* monoclinic Pb₃ZrTi₂O₉ in Pm: r2SCAN cell volume per atom 13.4 Å^3/atom
* monoclinic Cd₄PbS₃Te₂ in Cm: PBEsol cell volume per atom 29.7 Å^3/atom
* orthorhombic Sc₆CrIr₅ in Immm, 6 GPa: r2SCAN cell volume per atom 16.4 Å^3/atom
* C20H10N4S2 in P-1, at 3 GPa: r2SCAN+rVV10 cell volume per atom 9.5 Å^3/atom